DFT results

[r2SCAN] 3C-SiC:In (F-43m, [In] = 3.0×10²¹ cm⁻³, 6.25% of C sites), periodic array of neutral dopants, at the undoped r2SCAN lattice, no spin-orbit coupling (remark: not checked against measurements; the valence band edge is ill-defined): computed Ē_IB,maj − E_VBM of the lowest in-gap impurity band = 1.06 eV, computed bottom of the lowest in-gap impurity band (majority spin) above the VBM = 0.85 eV, computed upper edge of the lowest impurity band for majority spin in the forbidden gap relative to the valence-band top = 1.56 eV, degree of filling of the lowest majority-spin impurity band in the forbidden gap = 100 %, In weight of the lowest majority-spin impurity band in the band gap = 31 %, In-neighbor fraction of the lowest majority-spin IB in the gap = 26 %